When Mg4S2SeTe (P3m1) (+2% biaxial strain in the (0001) plane) is calculated with DFT-PBEsol, the (0001) out-of-plane strain is -2.444 %.
When HfSn$_{4}$Se$_{10}$ (#164) (-1% biaxial strain in the (0001) plane) is calculated with r2SCAN+D3(BJ), the (0001) out-of-plane strain is 0.728 %.
When VMn$_{2}$GaO$_{6}$ (#146) (-0.8% biaxial strain in the (0001) plane) is calculated with DFT-r2SCAN, the (0001) out-of-plane strain is 0.710 %.
When ordered Hf$_{0.75}$Zr$_{0.25}$S$_{1.25}$Te$_{0.75}$ (#156) (+0.8% biaxial strain in the (0001) plane) is calculated with r2SCAN+D3(BJ), the (0001) out-of-plane strain is -0.434 %.
We ran DFT-HSE06 on Ba$_{2}$PbTe$_{3}$ (#164) (-2% biaxial strain in the (0001) plane) and found that its (0001) out-of-plane strain is 2.013 %.
We ran rev-vdW-DF2 on Sb4Se3 (R-3m) (+1.5% biaxial strain in the (0001) plane) and found that its (0001) out-of-plane strain is -1.891 %.
We ran DFT-r2SCAN on YCuO$_{3}$ (#167) (-0.8% biaxial strain in the (0001) plane) and found that its (0001) out-of-plane strain is 0.773 %.
We ran DFT-r2SCAN on NbAu$_{2}$ (#191) (+2% biaxial strain in the (0001) plane) and found that its (0001) out-of-plane strain is -0.861 %.